Simulation summary

rhombohedral LaFeO3 ((0001) in-plane biaxial strain of -4.5%) was studied in GGA-PBEsol, where its calculated minimum direct energy gap equals 0.536 eV.
ordered W0.75Mo0.25O3 (I4mm, no. 107) was studied in r2SCAN meta-GGA, where its calculated band-gap energy equals 0.68 eV.